Within MS-B86bl, Ga₃PtSc₂YGe₂ (space group #38) is found to have a density of states N(E) averaged over approximately E_F ± 0.2 eV of 0.438 states/eV per atom.
Within TM, Cu3NiTe4 (space group P-43m) is found to have a density of states N(E) averaged over approximately E_F ± 0.4 eV of 0.691 states/eV per atom.
Within optB88-vdW, a Zr-for-Sc substitution (Zr_Sc) in RuSc₂LiO₆ (space group #14) (site fraction 1/8) (remark: not the ground state) is found to have a cell spin magnetic moment of 11 μB and a largest atomic spin magnetic moment of 1.763 μB.
Cu₆NiGe (space group #38) was studied in r²SCAN, where its volume per atom equals 11.7 Å3/atom.